Calculated properties

Ni-Sn compound Ni$_{3}$Sn [Pmmn, no. 59], geometry optimized at the r²SCAN level, axis convention a < c < b by HSE06 -> areal ballistic conductance for transport normal to the (111) plane 0.763 ×10¹⁵ S/m²
B2 YIn [Pm-3m], r2SCAN structure by LAK -> areal ballistic conductance for transport normal to the (001) plane 0.298 ×10¹⁵ S/m², areal ballistic conductance for transport normal to the (110) plane 0.309 ×10¹⁵ S/m², areal ballistic conductance for transport normal to the (111) plane 0.307 ×10¹⁵ S/m²